Formula	Space group	Functional	r2SCAN electron mean free path at room temperature [nm]
Ti3Ru2OsP3	Amm2	phonons alone in r²SCAN, at 300 K	0.7
Ti5CN4	I4/m	phonons alone in r²SCAN, at 300 K	4.8
Sc₂YP₂S	Immm	phonons alone in r²SCAN, at 300 K	13.1
PrNi2Pd2Al	Cmmm	phonons alone in r²SCAN, at 300 K	14.5
Y2Cu3Zn8Ga6	R-3m	phonons alone in r²SCAN, at 300 K	12.0
hexagonal WC	P-6m2	phonons alone in r²SCAN, at 300 K	25.0
Lu3SnSe2	Immm	phonons alone in r²SCAN, at 300 K	9.6
CuPdDySi₂	I4̄m2	phonons alone in r²SCAN, at 300 K	11.9
hafnium digermanide	Fddd	phonons alone in r²SCAN, at 300 K	9.6
CdHg₂Er	Fm3̄m	phonons alone in r²SCAN, at 300 K	11.4
TbBeGe	P63/mmc	phonons alone in r²SCAN, at 300 K	7.8
CuPdTe2	P-3m1	phonons alone in r²SCAN, at 300 K	5.9
AlZr6N4	Cmcm	phonons alone in r²SCAN, at 300 K	3.6
Zr₃B₄S	P6̄m2	phonons alone in r²SCAN, at 300 K	28.5
TbScGeSiH2	Amm2	phonons alone in r²SCAN, at 300 K	10.9
WTa₉	Cmmm	phonons alone in r²SCAN, at 300 K	3.4